At the HISS level, the Rb₂RuI₆(1 1 1) surface (Fm3̄m, cubic) (film 6.4 angstroms in thickness) shows an electron affinity of 4.63 eV. According to r2SCAN, Si substituting for P (next to 1 B) in Ga2B3P5 (Imm2) (1 in 15) (remark: doubtful) has a net spin magnetization integrated over the cell of 0.167 μB and a highest spin magnetic moment among all atomic sites of 0.020 μB. At the OFR2 level, MgIn2SnO6 (R3) shows a CBM effective mass of 0.22 m0. According to HSE06, a K-on-Hf substitution in Hf₂Ge (I4/mcm, tetragonal) (1/16 substitution) has a ΔE_sub of 5.71 eV. At the r2SCAN level, a neutral H interstitial in BaMnPF (P4/nmm, tetragonal) (32-site supercell) shows a N(E) within ~0.4 eV of E_F of 0.254 states/eV per atom, a spin polarisation in the vicinity of the Fermi level of -40.51 %, a net spin magnetization integrated over the cell of 37.85 μB and a highest spin magnetic moment among all atomic sites of 4.305 μB. At the r²SCAN+rVV10 level, an Au-on-Zn substitution in Ba₂ZnO₃ (C2/c, monoclinic) (1/4 substitution) shows a net spin magnetization integrated over the cell of 1 μB and a highest spin magnetic moment among all atomic sites of 0.364 μB. At the r2SCAN level, CaLaRh₂Sn₄ (P1̄, triclinic) shows a mean interatomic distance between lanthanum and its 13 nearest neighbouring atoms of 3.413 Å. At the HSE06 level, the BaSr₂Ag₆(101̄0) surface (P6/mmm, hexagonal) (film 21.4 angstroms in thickness) (remark: doubtful: it includes the strain energy of another functional's geometry) shows a surface energy σ of 0.63 J/m². At the BLYP level, IrCo4Ag3 (P3m1) shows a magnetization M of 0.88 μ_B/atom. At the HISS level, the Cu₈Sn(0 0 1) surface (I4/mmm, tetragonal) (film 7.4 angstroms in thickness) shows a calculated bandgap of 0.00 eV. According to r2SCAN, a neutral N vacancy (next to 6 La) in La3Ni2N3P2 (I4/mmm) (50-atom cell, from the pure elements) has a defect formation enthalpy ΔH_f of 2.80 eV. According to PBEsol, a Zr-on-Sc substitution in MgScNiCu (F4̄3m, cubic) (1/8 substitution) has a N(E) within ~0.4 eV of E_F of 0.660 states/eV per atom.